{"compound": "MgCd2S3", "space_group": "#164", "system": "(0001)-plane biaxial strain: +4.5%, cell clamped out of plane", "method": "TASK", "calculated band gap [eV]": 2.11}
{"compound": "Y2Pt2In", "space_group": "#71", "method": "r2SCAN", "calculated band gap [eV]": 0.00}
{"compound": "Ge3C", "space_group": "#160", "system": "-1.5% uniaxial deformation along [11-20]", "method": "PBEsol", "volume [Å³/atom]": 17.0}
{"compound": "Na2Li2BaP2", "space_group": "R-3m", "method": "WC", "volume [Å³/atom]": 22.3}
{"compound": "Au4Cu2Ga", "space_group": "#139", "method": "PET-OMat-S (machine-learned potential)", "remark": "doubtful: it relaxed to a cell whose proportions differ from the given one's by over 8%", "lowest optical phonon at the zone centre (negative if imaginary) [cm⁻¹]": 11.65}
{"compound": "CdAl2Te4", "space_group": "#111", "system": "lattice parameters set to ZnAl2Te4 values", "method": "GW (G0W0@HSE06)", "calculated smallest direct gap [eV]": 2.588}
{"compound": "KVBr6", "space_group": "F-43m", "method": "LDA", "Poisson's ratio (Hill average)": 0.420, "longitudinal speed of sound in a polycrystal [km/s]": 2.466, "transverse speed of sound in a polycrystal [km/s]": 0.914, "elastic Debye temperature [K]": 99.75}
{"compound": "InAl3N3As", "space_group": "#6", "system": "4 GPa", "method": "r2SCAN", "volume [Å³/atom]": 13.7}
{"compound": "AgGaSnO4", "space_group": "#82", "system": "lattice parameters set to AgScSnO4 values", "method": "PBEsol", "remark": "without LO-TO splitting", "highest zone-center phonon frequency [cm-1]": 711}
{"compound": "ordered Hf0.5Zr0.5Ni", "space_group": "#38", "method": "WC", "remark": "doubtful: it includes the strain energy of another functional's geometry", "formation energy [eV/atom]": -0.50}
{"compound": "half-Heusler TaFeSb", "space_group": "F-43m", "system": "+0.8% biaxial strain in the (111) plane", "method": "PBEsol", "remark": "without LO-TO splitting", "highest zone-center phonon frequency [cm-1]": 279}
{"compound": "Ti6Mo2Cu3Ni", "space_group": "#107", "method": "EAM (force field)", "elastic Debye temperature [K]": 383.5}
{"compound": "ordered W0.5Mo0.5Pt", "space_group": "#47", "method": "HISS", "transverse speed of sound in a polycrystal [km/s]": 3.045, "elastic Debye temperature [K]": 410.4}
{"compound": "Nb10CoRh", "space_group": "#12", "system": "-3% isotropic strain within the (100) plane", "method": "HSE06", "calculated band gap [eV]": 0.00}
{"compound": "SrGeSn2O6", "space_group": "#44", "method": "PBEsol", "mean electron effective mass [m_e]": 0.83}
{"compound": "TiMnCoSn", "space_group": "#216", "method": "LAK", "volume [Å³/atom]": 14.2}